Q: What does DFT (PBEsol) give for monoclinic TiWHf2O8 (C2/m, monoclinic) (-0.8% biaxial strain in the (010) plane)?
A: The calculated band-gap energy is 0.00 eV.